Al in place of Hf at the 180° domain wall on (010) in polar orthorhombic (Pca21) HfO2, with the tetragonal pattern kept and the polar layers in register, at -2% biaxial strain across the polar axis, charge -1, defect at (0, 0, 0) of the non-polar parent's cell, one defect per 52 Å² of wall by r²SCAN+rVV10 (remark: not checked against measurements; the wall slides freely from some places; the wall is held partway through a step, so it depends on the defects' spacing; uncorrected for its images' field, which can attract the wall) → energy of attraction between the defect and the domain wall (negative if they repel) 0.219 eV